Calculated properties

zinc-blende InP, pair made of oxygen on the phosphorus site and oxygen on the phosphorus site, charge state +2, C_2v symmetry by HSE06 at r²SCAN's lattice (remark: the structure may be metastable in r2SCAN) -> average distance between the other of the two defect O atoms and its 3 neighbouring In atoms in a supercell of 64 lattice sites sampled at a single k-point 2.202 Å, ⟨d(O–In)⟩ over 3 In neighbors of one of the two O in the defect (64-site cell, single k-point) 2.195 Å